Calculated properties

aqueous [Cu(SO3)(H2O)]⁻, linear, singlet, ligand bound by 1 S; ligand, in any protonation state: sulfite by B3LYP-D4/C-PCM with no outer waters => bond distance R(Cu–S) to the ligand 2.179 angstrom, copper–water bond length 1.948 angstrom